Calculated properties

Crystal & Symmetry & Functional & Result & measured \\
\hline
tetragonal SiO2 (silica) & I-42d, No. 122 & DFT-r2SCAN & unit-cell edge length a 4.946 Å; length of lattice vector c 7.314 Å; calculated density 2.230 g/cc; ⟨dNN⟩ 1.613 Å; shortest Si–neighbor distance in the first coordination shell 1.613 Å; distance from Si to its farthest first-shell neighbor 1.613 Å & a = 5.07, c = 7.17 Å (β-cristobalite); SiO2 (phase not stated): density = 2.66 g/cm³ (specific gravity) \\
monoclinic Nb5Ta & C2/m, No. 12 & PBEsol+DMFT & max. long-lived d moment (PM state) 0.151 μ_B; instantaneous d-shell moment (maximum over sites) 1.744 μ_B; mass enhancement m*/m 1.100 & - \\
monoclinic Ag2Pb2S3 & C2/m, No. 12 & DFT-r2SCAN & hole conductivity effective mass (directional harmonic mean) 0.512 m_0 & - \\
monoclinic Sr2SiSe5 & Cm, No. 8 & DFT-PBEsol & atomic volume 27.3 Å³ per atom & - \\